First-principles data

We ran HSE on Ba substituting for Rb in Rb2PdI6 (Fm-3m) (1 in 8) (remark: doubtful) and found that its substitution energy is -2.50 eV.
When a Ga_Al center in Al1 Cr1 Cu1 (No. 129) (1 in 8) is calculated with PET-OMAD-S (machine-learned potential), the substitution energy is 0.29 eV.
We ran r²SCAN on a Sn_In center in ordered In0.5Al1.5NP (No. 6) (1 in 4) and found that its substitution energy is 1.30 eV.
When Pb substituting for Ge in HfTaGe (I4/mmm) (1 in 10) is calculated with HSE, the substitution energy is 2.19 eV.
When a Cd_Ag center in Ag1 Au1 F5 (No. 15) (1 in 4) is calculated with rev-vdW-DF2, the substitution energy is -2.99 eV.
When a Zn_In center (site 1 of 2) in In3 Pt12 Ta1 (No. 123) (1 in 6) is calculated with BEEF-vdW (remark: doubtful: it includes the strain energy of another functional's geometry), the substitution energy is 0.27 eV.
When a Pd_Ni center (site 1 of 2) in Hf1 Ni6 Ta1 (No. 187) (1 in 18) is calculated with SOGGA, the substitution energy is -0.06 eV.
We ran optPBE-vdW on an Ir_Fe center (site 1 of 2) in beta-iron disilicide (1 in 8) (remark: doubtful: it includes the strain energy of another functional's geometry) and found that its substitution energy is 0.27 eV.